| crystal | functional | remark | zero-frequency dielectric constant |
|---|---|---|---|
| amorphous 79.8SiO2–16.6MgO–3.6B2O3 (mol%) | r2SCAN meta-GGA | a learned potential made the glass | 4.72 |
| amorphous 54ZnO–30GeO2–16WO3 (mol%) | r2SCAN meta-GGA | a learned potential made the glass | 10.9 |
| amorphous 43.9B2O3–31.6Al2O3–24.6CaO (mol%) | r2SCAN meta-GGA | a learned potential made the glass | 6.32 |
| a-Ge27Se45Te28 | r2SCAN meta-GGA | a learned potential made the glass | 11.5 |
| amorphous Si50K30P12Na8 oxide | r2SCAN meta-GGA | a learned potential made the glass | 5.80 |
| amorphous 77.3SiO2–12.9B2O3–9.8K2O (mol%) | r2SCAN meta-GGA | a learned potential made the glass | 4.68 |
| amorphous 76.8ZnO–8.1Ga2O3–15.1WO3 (mol%) | r2SCAN meta-GGA | a learned potential made the glass | 14.0 |
| amorphous 60Ta2O5–40TiO2 (mol%) | r2SCAN meta-GGA | a learned potential made the glass | 22.5 |